DFT results

According to r2SCAN, La2Au3Al6 in P-62m, hexagonal has an elastic modulus c11 of 151 GPa, an elastic modulus c12 of 55.9 GPa, an elastic modulus c13 of 78.4 GPa, an elastic modulus c33 of 107 GPa and an elastic modulus c44 of 37.3 GPa.

According to r2SCAN, Ca8Sn2Ge in C2/m has an elastic modulus c11 of 34.4 GPa, an elastic modulus c12 of 24.4 GPa, an elastic modulus c13 of 20.2 GPa, an elastic modulus c22 of 63.8 GPa, an elastic modulus c23 of 19.9 GPa and an elastic modulus c33 of 42.5 GPa.

According to r2SCAN, K2ReF8 in Pnma has an elastic modulus c44 of 16.0 GPa, an elastic modulus c55 of 15.9 GPa and an elastic modulus c66 of 13.2 GPa.

At the r2SCAN level, YZrZn3 in Cmcm, orthorhombic shows an elastic modulus c44 of 59.7 GPa, an elastic modulus c55 of 64.6 GPa and an elastic modulus c66 of 37.0 GPa.

At the r2SCAN+rVV10 level, Ag2GaSe3 in Cc, monoclinic shows an elastic modulus c44 of 3.7 GPa, an elastic modulus c55 of 10.6 GPa, an elastic modulus c66 of 11.2 GPa, an elastic modulus c15 of 6.2 GPa, an elastic modulus c25 of -4.0 GPa and an elastic modulus c35 of -0.3 GPa.

At the r2SCAN level, CaNi2Pt3 in P6/mmm shows an elastic modulus c11 of 266 GPa, an elastic modulus c12 of 108 GPa, an elastic modulus c13 of 105 GPa, an elastic modulus c33 of 308 GPa and an elastic modulus c44 of 72.4 GPa.

According to r2SCAN, HfNb2As in Cmcm, orthorhombic has an elastic modulus c11 of 260 GPa, an elastic modulus c12 of 113 GPa, an elastic modulus c13 of 124 GPa, an elastic modulus c22 of 274 GPa, an elastic modulus c23 of 114 GPa and an elastic modulus c33 of 294 GPa.

According to r2SCAN, Nd4Mg7Ge6 in C2/m, monoclinic has an elastic modulus c46 of -5.0 GPa.

At the r2SCAN level, Y3MnB7 in Cmcm shows an elastic modulus c44 of 160 GPa, an elastic modulus c55 of 168 GPa and an elastic modulus c66 of 160 GPa.

According to r2SCAN, HfTiNbRh in P4mm (remark: elastically unstable) has an elastic modulus c11 of 184 GPa, an elastic modulus c12 of 197 GPa, an elastic modulus c13 of 122 GPa, an elastic modulus c33 of 208 GPa, an elastic modulus c44 of 77.8 GPa and an elastic modulus c66 of 58.6 GPa.

At the r2SCAN+rVV10 level, Na5P3O10·6H2O in P-1, triclinic shows an elastic modulus c45 of -0.3 GPa, an elastic modulus c46 of 0.5 GPa and an elastic modulus c56 of -1.6 GPa.

According to r2SCAN+rVV10, Mn3GeS7 in P1 has an elastic modulus c24 of -1.2 GPa, an elastic modulus c25 of -2.7 GPa, an elastic modulus c26 of -1.3 GPa, an elastic modulus c34 of 0.4 GPa, an elastic modulus c35 of -0.5 GPa and an elastic modulus c36 of -0.1 GPa.

According to r2SCAN, Sc4RhAl in F-43m, cubic has an elastic modulus c11 of 138 GPa, an elastic modulus c12 of 54.5 GPa and an elastic modulus c44 of 30.4 GPa.

According to r2SCAN, NbVS2 in Pnma has an elastic modulus c11 of 176 GPa, an elastic modulus c12 of 46.6 GPa, an elastic modulus c13 of 43.9 GPa, an elastic modulus c22 of 211 GPa, an elastic modulus c23 of 34.5 GPa and an elastic modulus c33 of 174 GPa.

According to r2SCAN+U, Ti2VO5 in Cmcm has an elastic modulus c11 of 334 GPa, an elastic modulus c12 of 166 GPa, an elastic modulus c13 of 125 GPa, an elastic modulus c22 of 299 GPa, an elastic modulus c23 of 117 GPa and an elastic modulus c33 of 280 GPa.

According to r2SCAN, Ta2MnRu in P4/mmm, tetragonal has an elastic modulus c11 of 454 GPa, an elastic modulus c12 of 158 GPa, an elastic modulus c13 of 182 GPa, an elastic modulus c33 of 434 GPa, an elastic modulus c44 of 100 GPa and an elastic modulus c66 of 98.8 GPa.

At the r2SCAN level, MoAs2S in C2/m, monoclinic shows an elastic modulus c11 of 114 GPa, an elastic modulus c12 of 27.4 GPa, an elastic modulus c13 of 28.4 GPa, an elastic modulus c22 of 154 GPa, an elastic modulus c23 of 52.0 GPa and an elastic modulus c33 of 153 GPa.

At the r2SCAN+rVV10 level, InSe in C2/m, monoclinic shows an elastic modulus c11 of 86.3 GPa, an elastic modulus c12 of 15.2 GPa, an elastic modulus c13 of 19.3 GPa, an elastic modulus c22 of 60.5 GPa, an elastic modulus c23 of 9.1 GPa and an elastic modulus c33 of 27.8 GPa.

According to r2SCAN+rVV10, C8H23AgN2O5 in P-1, triclinic has an elastic modulus c11 of 22.3 GPa, an elastic modulus c12 of 11.0 GPa, an elastic modulus c13 of 17.0 GPa, an elastic modulus c22 of 19.3 GPa, an elastic modulus c23 of 16.7 GPa and an elastic modulus c33 of 32.5 GPa.

At the r2SCAN+rVV10 level, ordered Ba0.5Sr2.5Bi2 in C2/m, monoclinic shows an elastic modulus c44 of 17.1 GPa, an elastic modulus c55 of 6.8 GPa, an elastic modulus c66 of 18.9 GPa, an elastic modulus c15 of 2.9 GPa, an elastic modulus c25 of -1.0 GPa and an elastic modulus c35 of 0.7 GPa.

At the r2SCAN+rVV10 level, C13H10Br2FNO in P-1, triclinic shows an elastic modulus c45 of 0.7 GPa, an elastic modulus c46 of -0.5 GPa and an elastic modulus c56 of -0.2 GPa.

According to r2SCAN, Ag2As2O7 in C2/c has an elastic modulus c46 of -16.4 GPa.

At the r2SCAN+rVV10 level, La5Se5S2 in C2/m shows an elastic modulus c44 of 20.5 GPa, an elastic modulus c55 of 27.9 GPa, an elastic modulus c66 of 43.2 GPa, an elastic modulus c15 of -5.7 GPa, an elastic modulus c25 of -2.2 GPa and an elastic modulus c35 of -3.5 GPa.

According to r2SCAN, CaGeSiO5 in C2/c, monoclinic has an elastic modulus c44 of 33.3 GPa, an elastic modulus c55 of 104 GPa, an elastic modulus c66 of 79.7 GPa, an elastic modulus c15 of 45.9 GPa, an elastic modulus c25 of 9.6 GPa and an elastic modulus c35 of -11.6 GPa.

According to r2SCAN, PdCu2Ag in Cmmm, orthorhombic has an elastic modulus c44 of 87.8 GPa, an elastic modulus c55 of 54.3 GPa and an elastic modulus c66 of 87.0 GPa.

According to r2SCAN+rVV10, RbSn2Br5 in I4/mcm, tetragonal has an elastic modulus c11 of 29.6 GPa, an elastic modulus c12 of 13.7 GPa, an elastic modulus c13 of 9.0 GPa, an elastic modulus c33 of 22.4 GPa, an elastic modulus c44 of 10.6 GPa and an elastic modulus c66 of 15.3 GPa.

According to r2SCAN+rVV10, KSrHgBi in F-43m, cubic has an elastic modulus c11 of 50.7 GPa, an elastic modulus c12 of 15.4 GPa and an elastic modulus c44 of 19.7 GPa.

According to r2SCAN, Sr6ScAl(BO3)6 in R-3, rhombohedral has an elastic modulus c15 of 10.7 GPa.

At the r2SCAN level, BaRh2P2 in C2/c, monoclinic shows an elastic modulus c11 of 178 GPa, an elastic modulus c12 of 93.8 GPa, an elastic modulus c13 of 79.3 GPa, an elastic modulus c22 of 153 GPa, an elastic modulus c23 of 110 GPa and an elastic modulus c33 of 178 GPa.

At the r2SCAN+rVV10 level, La2AuGaSe5 in Cmc2_1, orthorhombic shows an elastic modulus c44 of 20.6 GPa, an elastic modulus c55 of 31.5 GPa and an elastic modulus c66 of 11.5 GPa.

At the r2SCAN level, TiTaP in Pnma, orthorhombic shows an elastic modulus c11 of 328 GPa, an elastic modulus c12 of 143 GPa, an elastic modulus c13 of 96.1 GPa, an elastic modulus c22 of 300 GPa, an elastic modulus c23 of 137 GPa and an elastic modulus c33 of 367 GPa.

At the r2SCAN level, BaAg2SiSeS3 in P1, triclinic shows an elastic modulus c44 of 18.5 GPa, an elastic modulus c55 of 17.3 GPa, an elastic modulus c66 of 20.0 GPa, an elastic modulus c14 of -5.5 GPa, an elastic modulus c15 of 7.7 GPa and an elastic modulus c16 of -7.7 GPa.